First-principles data

the reactant-side complex (gas-phase ligand exchange, AlH(CH3)Cl + AlH3 → AlH2Cl + AlH2(CH3)) (singlet) was studied in PBE0-D3(BJ)//ωB97X-D3(BJ) (remark: not checked against measurements), where its relative enthalpy ΔH at 298 K (isolated reactants taken as zero) equals -142.3 kJ mol⁻¹. Within r2SCAN+rVV10, an O vacancy near the interface of SiO2 on the polar faces of Al0.25Ga0.75N (1.1 Å into the amorphous SiO2 from interface 2, the N face, (000-1), of Al0.25Ga0.75N against SiO2, total charge 0, reaction: Si-Si + H2O → Si-OH + H-Si) (remark: one path at one site in one model; the bonds that change differ from those named; an end point may not be fully relaxed; more than one step, with one saddle converged; not checked against measurements) is found to have an E_TS relative to neutral site + H2O(g) of 1.09 eV. Oxygen-site chlorine in cuprite copper(I) oxide (net spin 1 μB at charge 0 and 0 μB at charge -1, in a metastable form at charge 0) was studied in DD-r2SCAN (remark: it has rearranged away from the named sites; one charge is never the lowest (negative U); such values missed their lab check), where its emission linewidth at 0 K for electron capture by the 0 charge state equals 0.13 eV and its emission linewidth at 0 K for hole capture by the -1 charge state equals 0.13 eV. Within r2SCAN, an O atom (bonded to 3 In and 1 Ga; 3.72 Å from the defect) at an O vacancy (charge +2; the missing O was bonded to 3 In and 1 Ga; nearest metals In at 2.3 Å, Ga at 2.4 Å, In at 2.6 Å, In at 2.8 Å and In at 3.8 Å) in indium gallium oxide (amorphous, 1 In per 1 Ga) (remark: not checked against measurements; a learned potential made the glass; without the cell's charged background, about 0.2 eV higher per unit of positive charge; with the core hole its sign may differ) is found to have an initial-state ΔBE(O 1s) vs. the O mean in the defect-free film of 0.36 eV and a ΔE_B(O 1s, initial state) with respect to the same site in the defect-free cell of 0.01 eV. gaseous Al(tBu) (name: (tert-butyl)aluminium) was studied in binary-encounter-Bethe (BEB) theory on G0W0 levels//ωB97X-D3(BJ) (remark: this method missed its lab check), where its maximum total electron-impact ionization cross section equals 16.1 Å². the aqueous reaction Si(OH)3-OH + NH3 (Si-O bond cleavage) (3 further explicit waters, etchant at 1 mol/L, associative path) was studied in PBE0-D3(BJ)/SMD//B3LYP-D4 (remark: this method missed its lab check), where its relative Gibbs energy of the post-reaction complex (25 °C, separated reactants as zero) equals 71.5 kJ mol⁻¹. Within r2SCAN, indium-site molybdenum next to indium-site aluminum in bixbyite indium(III) oxide (charge +3, C1 symmetry, local vibrational mode: the 3rd highest of 3 found about its light atoms, mostly of atoms other than the defect's Al, in a phonon gap) (remark: the structure may be metastable in r2SCAN; further local modes may be missing; may lie within the host's longitudinal optical band) is found to have a mode kinetic energy fraction on the defect Al of 0.04. Within r2SCAN+rVV10, the reaction Si-H + CH3OH → Si-OCH3 + H2 of one molecule with one Si-H bond in hydrogenated amorphous silicon carbide (a-SiC:H, 42 at.% H, Si40C44H60 cell) (at one 1.48 Å bond picked as typical, with the attacked Si bonded to 1 H and 3 C, and the leaving H to 1 Si, at the transition state) (remark: the glass is a bond-switching model) is found to have a Bader effective charge of the Si being attacked of 2.76 e, a q_Bader(leaving H) of -0.46 e, a Bader effective charge of the O atom originating from the molecule of -1.30 e and a QTAIM charge of the transferred H atom of 0.38 e.